DFT results

Ni2PtF8 in C2/m, (100) surface, 9.2 Å film
functional: HSE06
remark: not the ground state
surface energy: 0.48 J m-2